Computed values

PtCo2Ni9 (space group P4/mmm), at 4 GPa | DFT (PBEsol) | DOS within ~0.4 eV of EF: 1.364 states/eV per atom | electron spin polarization in an energy window around EF: -63.56 % | Hill-averaged shear modulus GH: 113.4 GPa | Young's modulus (Voigt–Reuss–Hill average): 296.3 GPa | elastic stiffness c11: 348.4 GPa | elastic stiffness c12: 206.4 GPa
SrPtGa (space group P213) | DFT (PBEsol) | DOS within ~0.4 eV of EF: 0.494 states/eV per atom
FeCu3C6N6 (space group P-31m), fixed FeAg3C6N6 cell | DFT (PBEsol) | DOS within ~0.4 eV of EF: 0.479 states/eV per atom | electron spin polarization in an energy window around EF: -44.37 % | maximum site-projected spin moment: 0.601 Bohr magnetons
CuInSe2 (space group Cmmm), ordered P2/m structure with 67% unlike-atom pairs | vdW-DF-C09 | DOS within ~0.4 eV of EF: 0.379 states/eV per atom
NiRuAl3 (space group Cmcm) | vdW-DF | DOS within ~0.4 eV of EF: 0.492 states/eV per atom
WSTe (space group F-43m) | DFT (PBEsol) | DOS within ~0.4 eV of EF: 0.631 states/eV per atom
HfZr2TiTe8 (space group P2/m), at 4 GPa | rVV10 | DOS within ~0.4 eV of EF: 0.398 states/eV per atom
Zr3TiTe8 (space group R-3m), at 1 GPa | DFT-LDA (remark: doubtful) | DOS within ~0.4 eV of EF: 0.397 states/eV per atom